* Zr3Pt3AlGa2 [Amm2]: HSE06 hybrid DFT theoretical band gap 0.00 eV
* YRh$_2$Sn [P6$_3$/mmc]: r2SCAN meta-GGA theoretical band gap 0.00 eV
* ZrCo$_2$As$_2$ (100) [P4/nmm], thickness t = 7.9 Å: GGA-PBEsol theoretical band gap 0.00 eV
* Hf$_3$Si (111) [Pm$\bar{3}$m], thickness t = 4.9 Å: HSE06 hybrid DFT theoretical band gap 0.00 eV
* Sc$_2$ZrZn, (110) surface slab, ≈9-Å-thick layer with the outermost Sc substituted by Al, indices in the ordered crystal's lattice basis: GGA-PBEsol theoretical band gap 0.00 eV
* Sc$_5$Bi$_4$Se (001) [I4/mmm], thickness t = 14.6 Å: GGA-PBEsol theoretical band gap 0.00 eV
* Al$_2$Ge$_2$O$_7$ [Fd$\bar{3}$m]: TM theoretical band gap 2.78 eV
* Fe$_2$Co$_2$Al$_7$ (010) [C2/m], thickness t = 3.7 Å: MS1 theoretical band gap 0.00 eV